Compound  Space group  System  Method  Remark  Result
monoclinic HfO2  P2_1/c  boron in an interstitial position, spin magnetic moments of 1 and 0 μB in charge states +2 and +1, respectively, metastable in charge state +2  HSE  one charge is never the lowest (negative U); such values missed their lab check  emission linewidth at 0 K for electron capture by the +2 charge state 0.56 eV
4H-SiC  P6_3mc  pair made of a carbon vacancy and a silicon vacancy, C k site and Si k site, total magnetization 1 μB at defect charge -1 and 0 μB at -2, relaxed to a metastable local minimum at charge -2  r²SCAN  such values missed their lab check  luminescence band width at 0 K for capture of a hole by the defect with charge -2 0.29 eV
beta-Si3N4  -  phosphorus replacing nitrogen, at the N site with 3 Si neighbors (average distance 1.74 Å), spin moment 1 μB in the -1 charge state and 0 μB in the -2 charge state, with the -1 charge state in a metastable structure  r²SCAN  one charge is never the lowest (negative U); such values missed their lab check  emission linewidth at 0 K for electron capture by the -1 charge state 0.57 eV; luminescence band width at 0 K for capture of a hole by the defect with charge -2 0.51 eV
alpha-quartz SiO2  -  oxygen vacancy, spin magnetic moments of 1 and 0 μB in charge states +1 and 0, respectively, metastable in charge state +1  HISS  one charge is never the lowest (negative U); such values missed their lab check  emission linewidth at 0 K for electron capture by the +1 charge state 0.85 eV
diamond cubic Si  Fd-3m  vacancy of Si next to interstitial Li, net spin 3 μB at charge 0 and 2 μB at charge -1  DD-r2SCAN  the spin is unsure; such values missed their lab check  luminescence band width at 0 K for capture of a hole by the defect with charge -1 0.11 eV
wurtzite GaN  P63mc  Sc on Ga's site next to a vacancy of N, net spin 0 μB at charge +3 and 1 μB at charge +2, in a metastable form at charge +3  HISS  the pair isn't bound at some charges; such values missed their lab check  emission linewidth at 0 K for electron capture by the +3 charge state 0.39 eV